First-principles data

formula & symmetry & case & functional & remark & formation energy from the elements [eV/atom] \\
\hline
trigonal HfTaZr$_2$Nb$_2$N$_6$ & P3m1 & (1,1) superlattice & GGA-PBEsol & doubtful: it includes the strain energy of another functional's geometry & -1.65 \\
CuAlO2 & P3m1 & - & MACE-MPA-0 (machine-learned potential) & - & -1.79 \\
monoclinic Hf$_2$TiSnC$_2$O$_2$ & Pm & (1,1) superlattice & SevenNet-0 (machine-learned potential) & - & -1.43 \\
Sn2GeSiO8 & Pm & - & SevenNet-0 (machine-learned potential) & - & -1.83 \\
H2Cd2O2BrCl & P3m1 & 2 + 2 superlattice & LDA & doubtful: it includes the strain energy of another functional's geometry & -1.28 \\
trigonal CoCu & P$\bar{3}$m1 & - & MACE-MPA-0 (machine-learned potential) & - & 0.06 \\
monoclinic Fe$_2$CoNiB$_4$ & Pm & (2,2) superlattice & GGA-PBE & - & -0.35 \\
In2GaP2Sb & P3m1 & - & GGA-PBE & doubtful: it includes the strain energy of another functional's geometry & -0.15 \\
Al2AsP & Pmmn & 2 + 2 superlattice & SCAN & doubtful: it includes the strain energy of another functional's geometry & -0.32 \\
hexagonal NbWSe$_4$ & P$\bar{6}$m2 & - & LDA & doubtful: it includes the strain energy of another functional's geometry & -0.74 \\
Bi$_2$Te$_2$S & - & nanosheet & PBE+D3(BJ) & - & -0.25 \\
SnBiSbTe$_4$ & - & nanosheet & PET-OMAD-S (machine-learned potential) & doubtful: it includes the strain energy of another functional's geometry & -0.18 \\
monoclinic Sn$_2$Pb$_2$S$_2$SeTe & Pm & (2,2) superlattice & GGA-PBEsol & - & -0.42 \\
WMoP2Sb2 & Cm & - & rSCAN & - & -0.07 \\
rhombohedral ordered Al$_{0.5}$In$_{0.5}$N & R$\bar{3}$m & - & PET-OMat-S (machine-learned potential) & - & -0.37 \\
Li2TeO3 & Cc & - & LDA & - & -1.86 \\
orthorhombic FeCoB$_2$ & Pmma & (1,1) superlattice & rev-vdW-DF2 & doubtful: it includes the strain energy of another functional's geometry & -0.39 \\
CaCl$_2$ (calcium chloride) & - & nanosheet & optB88-vdW & - & -2.70 \\
InS (indium monosulfide) & - & nanosheet & PBE+D3(BJ) & - & -0.55 \\
NbS2 & - & sheet & LDA & - & -1.20 \\
orthorhombic SnSi$_2$Ge$_3$ & Imm2 & - & GGA-PBEsol & - & 0.04 \\
cubic WFe$_2$Al & Fm$\bar{3}$m & - & r²SCAN & doubtful: it includes the strain energy of another functional's geometry & -0.03 \\
ZnPbHg2S2Te2 & P3m1 & 2 + 2 superlattice & PBE+D3 & doubtful: it includes the strain energy of another functional's geometry & -0.30 \\
PtAu & P-6m2 & - & PET-OMat-S (machine-learned potential) & - & 0.04 \\
NaLiAs2Se4 & Cm & 1 + 1 superlattice & MS2 & doubtful: it includes the strain energy of another functional's geometry & -0.56 \\
trigonal AuPd$_2$ & P$\bar{3}$m1 & - & r²SCAN & - & -0.04 \\
monoclinic Pt$_3$PdSi$_2$Ge$_2$ & Pm & (1,1) superlattice & GGA-PBEsol & - & -0.60 \\
Cu2InSb & Pmn21 & - & SevenNet-0 (machine-learned potential) & - & 0.05 \\
In4AlGaN6 & Pm & 1 + 1 superlattice & PBE+D3 & doubtful: it includes the strain energy of another functional's geometry & -0.24 \\
tetragonal HfCo$_2$Ge & P4/mmm & - & MACE-MPA-0 (machine-learned potential) & - & -0.28 \\
SnGeTeSe & Cm & 4 + 4 superlattice & GGA-PBE & - & -0.24 \\
trigonal ordered Mg$_{0.5}$Hg$_{0.5}$Te & P3m1 & - & GGA-PBE & - & -0.55 \\